First-principles data

GaAl3P4 (space group P-43m), Ge_P, atomically ordered alloy by hybrid DFT (HSE06) => minimum Ge–Al interatomic distance in charge state +1 2.48 Å, Δr(Ge) from the lattice site, q = +1 0.07 Å, minimum Ge–Ga interatomic distance in charge state 0 2.41 Å, Δr(Ge) from the lattice site, q = 0 0.10 Å